Computed values

[harmonic transition-state theory on r2SCAN+rVV10//rev-vdW-DF2] breakdown of (CH3)2NNH2* into N(CH3)2* and NH2* on an Mo(110) surface carrying a preadsorbed Cl layer of 8.0 atoms per nm², surface cell area 1.12 nm² (remark: the same calculation in rev-vdW-DF2 missed its lab check on clean surfaces' barriers; the layer rearranges into a higher form than its reference, and a lower one may exist; the barrier may be too high, as the path starts above the reactants' lowest state; may be too fast, as any rise to the separated fragments isn't counted): log10 k_fwd (s⁻¹) at 200 °C = 4.6, log10 k_fwd (s⁻¹) at 300 °C = 6.0, log10 k_fwd (s⁻¹) at 400 °C = 6.9
[TASK on r2SCAN+rVV10 geometries] MoTe2 (2H polytype, P63/mmc) containing 4.1×10²⁰ V atoms per cm³ on 3.12% of its Mo lattice sites, neutral dopants periodically arranged in the layered bulk, cell fixed to the undoped r2SCAN+rVV10 one, spin-orbit interaction omitted (remark: not checked against measurements): energy of the K conduction valley above the CBM, undoped host = 0.027 eV, variation with doping of Ec,K − E_CBM = -0.002 eV, E_VBM − Ev(K) in the undoped host = 0.038 eV, doping-induced change in the energy separation between the valence band maximum and the valence valley at K = -0.021 eV
[PBE0-D3(BJ)//ωB97X-D3(BJ)] gas-phase ion-pair formation e⁻ + MgCp(vinyl) → Mg(vinyl)⁺ + Cp⁻ + e⁻ (remark: not checked against measurements): thermodynamic threshold energy at 0 K = 8.54 eV
[r2SCAN] TiAlN2 [I41/amd], Cl trapped at a vacancy of Ti, Cl next to 6 N and 3 Ti and 1 Al, one Al atom moved from its own site to a site of Ti (remark: rough, from a coarse k-mesh): V_rel = 9.7 Å^3
[ωB97M-V/C-PCM//B3LYP-D4] H3O⁺-mediated Hf–O bond hydrolysis in Hf(OH)3–OHf(OH)3 (HfO2 cluster model) in aqueous solution, extra explicit H2O: 6, etchant: 1 mol/L, reaction type: hydrolysis (remark: this method missed its lab check; the change with temperature is unreliable; the metal has fewer neighbors than in many solids, so may react far more easily than its film; the metal may hold too few waters; ωB97M-V's barriers on metals are below measured ones; forms with a further bridge, which can be much lower, were left out): log10 of the pseudo-first-order Eyring rate constant per bond in s⁻¹ at 80 °C and 1 mol/L etchant = 0.8, log10 of the pseudo-first-order Eyring rate constant per bond in s⁻¹ at 160 °C and 1 mol/L etchant = 3.1
[LAK on r2SCAN geometries] Si (Fd-3m) substitutionally doped with 1.5×10²¹ cm⁻³ Mn (3.12 at.%), neutral dopants on a regular lattice, r2SCAN cell of the dopant-free crystal, SOC off (remark: not checked against measurements; its carriers are neither clearly free nor bound): change in CBM energy due to doping, with the host atom cores as reference = 0.093 eV, CBM spectral weight = 76 %, Mn character at the bottom of the conduction band = 20 %, spin splitting at the bottom of the conduction band (E_minority − E_majority) = -0.244 eV
[PBEsol on HSE06 geometries] anatase TiO2, Mn at the Ti position, charge 0, spin 3/2, about D2d symmetry, nucleus: Ti with 6 O at 1.91 to 1.99 Å, 3.02 Å from the atom with the most spin, mean of 4 alike: ∫(ρ↑ − ρ↓) dV over the atom's Voronoi cell = 0.014 electrons
[optB86b-vdW on r2SCAN geometries] Ta4N5 [I4/m], Pt at the N position, lowest-energy inequivalent site, rich limits bounded by the elemental phases or spontaneous vacancy formation, competing compounds not considered (remark: not checked against measurements): heat of solution of bulk platinum at the Ta-rich limit = 1.60 eV, heat of solution of bulk platinum at the N-rich limit = 3.64 eV
[r2SCAN+rVV10] α-cristobalite SiO2(101) surface with 4.9 single silanol groups per nm², band of the O-H stretch of hydrogen-bonded OH bonded to Al and Si (one mode per cell) at the reacting site after the step O-SiMe3* + AlMe3 → O-AlMe2* + SiMe4 (earlier: SiMe3(NMe2) binds at O-H and loses NMe2 as HNMe2), cell area 1.6 nm² (remark: not checked against measurements; the product may have lower forms): infrared intensity I⊥ (per cell, field perpendicular to the surface plane) = 0.0 km/mol
[rev-vdW-DF2] reaction Ti(C6H6)2* → Ti(cyclo[CCHCHCHCHCH])(C6H6)* + H* on Si/Ti-terminated C54-TiSi2(131) (axes a < b < c) (remark: this method missed its lab check; the barrier may be too low, as DFT didn't follow the whole path): intrinsic activation energy of the surface step, from the adsorbed reactant = 0.54 eV, apparent activation barrier, referenced to the gas-phase reactant = -0.87 eV
[LDA] bilayer of HfSSe (Se-Hf-S from the bottom) on HfSSe (S-Hf-Se from the bottom) sliding from AbC AcB to AbC BaC stacking, sites labeled bottom to top, uppercase for anions and lowercase for cations (remark: not checked against measurements): monolayer 2D elastic constant C11 = 80.6 N/m, monolayer 2D elastic constant C12 = 15.5 N/m
[PBEsol on HSE06 geometries] α-GaN, Re at the Ga position, charge +1, spin 1/2, about Cs symmetry, nucleus: Ga with 4 N at 1.93 to 1.97 Å, 3.15 Å from the atom with the most spin: ∫(ρ↑ − ρ↓) dV over the atom's Voronoi cell = 0.000 electrons